According to r2SCAN, Ba<sub>2</sub>Yb(BO<sub>3</sub>)<sub>2</sub>Cl (space group #11) (at 600 K) has a median free path (heat carriers) of 8.7 nm, a median speed (heat carriers) of 2.1 km/s and a median lifetime (heat carriers) of 3.1 ps.